DFT results

Formula  Symmetry  Case  Theory  Result  measured
TlCl2  I4_1/a  -  rev-vdW-DF2  ρ 4.83 g/cm3; formation energy with respect to competing phases 3 meV atom⁻¹  density 4.64 g/cm³ (scheelite type)
LiTaIrAl  F-43m  -  PBE  ρ 11.56 g/cm3; cohesive energy 5.80 eV atom⁻¹  -
KMoF3  I4/mcm  -  r2SCAN  ρ 3.50 g/cm3; formation energy with respect to competing phases 417 meV atom⁻¹; cohesive energy 4.06 eV atom⁻¹  -
GdRuSi2  P2_1/m  -  r2SCAN  ρ 7.32 g/cm3; formation energy with respect to competing phases -19 meV atom⁻¹; cohesive energy 5.79 eV atom⁻¹; density of states at the Fermi level 0.38 per eV per atom  -
La2SbO2  I4/mmm  -  r2SCAN  ρ 6.21 g/cm3; cohesive energy 6.17 eV atom⁻¹; density of states at the Fermi level 0.17 per eV per atom  -
Cs5AuSe2  P4/nmm  -  r2SCAN+rVV10  ρ 4.63 g/cm3; formation energy with respect to competing phases 24 meV atom⁻¹; cohesive energy 2.68 eV atom⁻¹  -
CaIn2Te4  I422  -  r2SCAN+rVV10  ρ 5.49 g/cm3; formation energy with respect to competing phases 60 meV atom⁻¹; cohesive energy 3.29 eV atom⁻¹  -
CaMnSi2O6  C2  -  r2SCAN+U  ρ 3.42 g/cm3; formation energy with respect to competing phases 34 meV atom⁻¹  CaMnSi2O6 (johannsenite, C2/c): density 3.56 g/cm³
molybdenum mononitride  Cmce  -  r2SCAN  ρ 9.06 g/cm3; cohesive energy 5.73 eV atom⁻¹; density of states at the Fermi level 0.31 per eV per atom  MoN (hexagonal): density 9.2 g/cm³ (298 K)
BiBeCl5  C2/c  -  r2SCAN+rVV10  ρ 3.69 g/cm3; cohesive energy 3.26 eV atom⁻¹  -
Ba2ThHfO6  I4/m  -  r2SCAN  ρ 7.91 g/cm3; formation energy with respect to competing phases 39 meV atom⁻¹; cohesive energy 6.96 eV atom⁻¹  -
ZnFe4GaO8  R3m  -  r2SCAN+U  ρ 5.39 g/cm3; formation energy with respect to competing phases 36 meV atom⁻¹  -
ThPtSn  F-43m  -  r2SCAN  ρ 11.54 g/cm3; formation energy with respect to competing phases -109 meV atom⁻¹; cohesive energy 6.11 eV atom⁻¹  -
Mn2O3(OH)  Cc  -  r2SCAN+U  ρ 4.75 g/cm3; formation energy with respect to competing phases 27 meV atom⁻¹; density of states at the Fermi level 0.13 per eV per atom  -
K3BiO3  Cm  nonmagnetic calculation  r2SCAN  ρ 4.03 g/cm3; cohesive energy 3.38 eV atom⁻¹  -
HfAuTl  F-43m  -  r2SCAN  ρ 14.15 g/cm3; cohesive energy 4.19 eV atom⁻¹  -
Fe2RhAl2  I4/mmm  -  r2SCAN  ρ 7.00 g/cm3; formation energy with respect to competing phases 25 meV atom⁻¹; cohesive energy 4.97 eV atom⁻¹; density of states at the Fermi level 0.52 per eV per atom  -
Sb6O13  Imm2  -  r2SCAN  ρ 5.70 g/cm3; formation energy with respect to competing phases 55 meV atom⁻¹; cohesive energy 4.16 eV atom⁻¹  -
KZnAl2As3  P4_2/mmc  -  r2SCAN+rVV10  ρ 3.72 g/cm3; formation energy with respect to competing phases 84 meV atom⁻¹; cohesive energy 3.27 eV atom⁻¹  -
Y2NiFeO6  P21/c  -  r2SCAN+U  ρ 5.87 g/cm3; density of states at the Fermi level 0.125 per eV per atom  -
Sm2Pt2Pb  P4/mbm  -  PBE  ρ 12.46 g/cm3; formation energy with respect to competing phases -21 meV atom⁻¹; density of states at the Fermi level 0.51 per eV per atom  -
Re2FeB2  Immm  -  r2SCAN  ρ 14.97 g/cm3; cohesive energy 6.62 eV atom⁻¹; density of states at the Fermi level 0.46 per eV per atom  -
Ca2AlSbN4  I-4  -  r2SCAN+rVV10  ρ 4.22 g/cm3; formation energy with respect to competing phases 46 meV atom⁻¹; cohesive energy 4.71 eV atom⁻¹  -
CoWI5  Ama2  -  r2SCAN+U+rVV10  ρ 5.31 g/cm3; formation energy with respect to competing phases 45 meV atom⁻¹  -